HfMoN₂ (P6̄m2), -2.25% (101̄0) biaxial strain, out-of-plane dimension fixed
functional: PET-MAD-S 1.6 (machine-learned potential)
energy relative to the unstrained cell: 24.67 meV/atom
mean in-plane stress, positive in tension: -16.88 GPa